First-principles data

Formula	Case	Method	Remark	Result
free-standing (001) slab of polar orthorhombic (Pca21) ZrO2 with 6 cation layers	polar axis: c, substitution: O → 2 F, substitutions per face per cell: 2, cell area: 27 Å², face labels: by as-cut polarization	r²SCAN+rVV10	not checked against measurements; the film left that phase as it relaxed, and what it became depends on the search	distance between cation planes 1 and 2, counting from the positively polarised side 2.825 Å; distance between cation planes 2 and 3, counting from the positively polarised side 2.345 Å; distance between cation planes 3 and 4, counting from the positively polarised side 2.824 Å; distance between cation planes 4 and 5, counting from the positively polarised side 2.345 Å; distance between cation planes 5 and 6, counting from the positively polarised side 2.824 Å
slab model of the orthorhombic Pbcn Hf0.5Zr0.5O2 (101) surface (free-standing, 7 cation layers)	indices based on a 4.9 × 5.7 × 5.2 Å unit cell, layered Hf/Zr ordering, bare surfaces	r²SCAN+rVV10	not checked against measurements	cation layer 1–2 spacing (surface layer = 1, avg. of both sides) 1.244 Å; cation layer 2–3 spacing (surface layer = 1, avg. of both sides) 2.062 Å; cation layer 3–4 spacing (surface layer = 1, avg. of both sides) 1.740 Å
antipolar o-HfO2 (011) film (Pbca, freestanding, 3 cation layers thick)	Miller indices referred to a 10.0 × 5.2 × 5.0 Å cell, clean surface	r²SCAN+rVV10	not checked against measurements; the film left that phase as it relaxed, and what it became depends on the search	cation layer 1–2 spacing (surface layer = 1, avg. of both sides) 1.566 Å